{"compound": "VNi2Ir", "space_group": "P4/mmm", "system": "(111) slab, NSP calculation", "method": "GGA-PBEsol", "surface formation energy [J/m2]": 2.5}
{"compound": "TiCd5", "space_group": "Cmmm", "method": "r²SCAN", "average volume per atom [Å^3/atom]": 20}
{"compound": "Ti12Sn3GeO32", "space_group": "C2", "system": "(021) slab", "method": "r²SCAN", "surface formation energy [J/m2]": 1.3}
{"compound": "CrB-type NbB", "space_group": "Cmcm", "system": "(010) slab", "method": "the study of adsorption in BEEF-vdW (on RPBE's structures)", "BEEF-vdW ensemble uncertainty in the H adsorption energy [eV]": 0.09, "BEEF-vdW ensemble standard deviation of the OH adsorption energy [eV]": 0.22, "Bayesian error estimate (BEEF-vdW) for the difference in hydrogen and OH adsorption energies [eV]": 0.16}
{"compound": "double perovskite Ba2CaTeO6", "method": "r²SCAN+rVV10", "ρ_calc [g/cm³]": 6.08, "energy above the lowest-energy combination of other phases [meV per atom]": -99, "cohesion energy [eV atom⁻¹]": 5.34, "measured": "density = 6.04 g/cm³ (perovskite-type, X-ray density)"}
{"compound": "PbSnO3", "space_group": "I4/m", "system": "(310) slab", "method": "r²SCAN", "surface formation energy [J/m2]": 0.4}
{"compound": "SrCaTiNbO6", "space_group": "F-43m", "method": "r²SCAN+rVV10", "magnetic moment per atom [μ_B/atom]": 0.0}
{"compound": "Y2MoO6", "space_group": "C2/c", "system": "selenium interstitial (Se_i)", "method": "the study of a defect (r²SCAN, against HSE06's band edges)", "mid-gap defect formation energy in the most favourable chemical-potential limit [eV]": 3.87, "interstitial E_f at EF = Eg/2 (elemental chemical potential) [eV]": 3.87}
{"compound": "Cu3Ir3S8", "space_group": "R-3m", "system": "neutral missing copper atom (VCu)", "method": "r²SCAN", "ΔM_tot per vacancy [Bohr magnetons]": 0.00}
{"compound": "VFe4", "space_group": "Fmmm", "system": "(113) slab", "method": "r²SCAN", "surface formation energy [J/m2]": 2.7}
{"compound": "Ba2SiTe4", "space_group": "P2_1/m", "method": "HSE06 with spin-orbit coupling", "HSE06 direct–fundamental gap difference including SOC [eV]": 0.05, "Eg(HSE06) − Eg(HSE06+SOC) [eV]": 0.17}
{"compound": "K3GdI3Cl3", "space_group": "R3", "method": "r²SCAN+rVV10", "theoretical band gap [eV]": 2.8}